Calculated properties

When TiAl₅ in C2/m is calculated with GGA-PBEsol, the V/N is 16.1 Å³ per atom.
We ran r²SCAN on Mg₂Y₂LuIn in P3̄m1 and found that its lowest optical phonon frequency at Γ (imaginary shown as negative) is 76.33 cm^-1.